{"formula": "NiCu3Al6 intermetallic", "sg": "P3m1, No. 156", "case": "(11-20)-oriented surface, t_film = 4.1 Å", "xc": "EAM (force field)", "specific surface energy [J/m^2]": 1.14}
{"formula": "TiNiSi2 (titanium nickel silicide)", "sg": "P4/nmm, No. 129", "case": "(100)-oriented surface, t_film = 10.7 Å", "xc": "PET-OMat-S (machine-learned potential)", "specific surface energy [J/m^2]": 2.02}
{"formula": "NiGe4 (nickel germanide)", "sg": "P4/nbm, No. 125", "xc": "PBEsol", "remark": "without LO-TO splitting", "highest-frequency Γ mode without LO–TO splitting [cm-1]": 222}
{"formula": "ScIr2NiB (scandium iridium nickel boride)", "sg": "P4/mmm, No. 123", "case": "neutral Ni antisite on the Sc site (NiSc), supercell of 30 atoms", "xc": "r2SCAN+rVV10", "N(E) within ~0.4 eV of E_F [states/eV per atom]": 0.464, "near-E_F spin polarization [%]": -16.49, "total spin moment per cell [μB]": 2.527, "maximum site-projected spin moment [μB]": 1.441}
{"formula": "Ca3Ir2B (calcium iridium boride)", "sg": "C2/c, No. 15", "case": "neutral Ca vacancy (VCa) (3-fold site), 24 atoms per supercell, pure elements as reference", "xc": "r2SCAN+SOC", "remark": "doubtful: it includes the strain energy of another functional's geometry", "energy of formation [eV]": 2.24}
{"formula": "As3Sc4Se", "sg": "Cmmm, No. 65", "case": "neutral As vacancy (VAs) (site 1 of 2), supercell of 32 atoms", "xc": "r2SCAN+D3(BJ)-ATM", "N(E) within ~0.4 eV of E_F [states/eV per atom]": 0.324}
{"formula": "MgMn2O8 (magnesium manganese oxide)", "sg": "P-3m1, No. 164", "case": "sheet, 3-layer stack", "xc": "LDA+U", "E_vac − E_VBM [eV]": 8.55}
{"formula": "(11-20) CaO6PdSe surface", "sg": "P312, No. 149", "case": "t_film = 7.5 Å", "xc": "r2SCAN", "calculated minimum direct band gap [eV]": 0.529}
{"formula": "BaAl2Te4", "sg": "P4/nbm", "case": "(100) surface, 16.9 Å film", "xc": "BLYP+D3", "CBM depth below vacuum [eV]": 3.06}
{"formula": "MgAs2 (magnesium arsenide)", "sg": "I4122, No. 98", "case": "Be substitutional on Mg (BeMg), sublattice concentration 1/16", "xc": "MACE-MPA-0 (machine-learned potential)", "substitutional energy [eV]": 1.19}
{"formula": "MgBeSe2 (magnesium beryllium selenide)", "sg": "I-42d, No. 122", "xc": "SevenNet-l3i5+D3(BJ) (machine-learned potential)", "remark": "without LO-TO splitting", "highest-frequency Γ mode without LO–TO splitting [cm-1]": 524}
{"formula": "TaNbPd", "sg": "P4/nmm", "case": "(100) surface, 6.5 Å film", "xc": "PBEsol", "specific surface energy [J/m^2]": 2.85}
{"formula": "Ta4GaC3 (tantalum gallium carbide)", "sg": "P63/mmc, No. 194", "case": "N substitutional on C (NC) (site 1 of 2), x_N = 5.56%", "xc": "r2SCAN", "N(E) within ~0.4 eV of E_F [states/eV per atom]": 0.300}
{"formula": "GeO8TiZr2", "sg": "Cmmm, No. 65", "case": "P substitutional on O (PO) (next to 1 Ge and 2 Zr), sublattice concentration 1/32", "xc": "r2SCAN+D3(BJ)", "total spin moment per cell [μB]": 1, "maximum site-projected spin moment [μB]": 0.415}
{"formula": "NbCoGe (niobium cobalt germanide)", "sg": "Pnma, No. 62", "case": "(001)-oriented surface, t_film = 10.6 Å", "xc": "HSE03", "calculated energy band gap [eV]": 0.00}
{"formula": "Al5GaN4P2", "sg": "P3m1, No. 156", "case": "neutral Ga self-interstitial (Ga_i), supercell of 36 atoms", "xc": "r2SCAN", "maximum change in position of a host atom [Å]": 2.009}